First-principles data

ordered KI₀.₂₅Cl₀.₇₅ in Cmmm, No. 65
functional: r2SCAN+rVV10
formation energy from the elements: -2.11 eV/atom

Zr3Co2PdAl3 in P-62m
functional: r²SCAN
formation energy from the elements: -0.62 eV/atom

Cs₂AlP₃O₁₀ in P2₁/c, No. 14
functional: r²SCAN
formation energy from the elements: -2.63 eV/atom

Sr₂Ag₃In₄Sn in P4̄m2, No. 115
functional: r²SCAN
formation energy from the elements: -0.37 eV/atom